PBEsol gives Mg3ZnO4 (space group C2/m) (+1.6% biaxial strain in the (010) plane) an energy relative to the unstrained cell of 4.815 meV/atom and a mean in-plane stress, positive in tension of 5.516 GPa.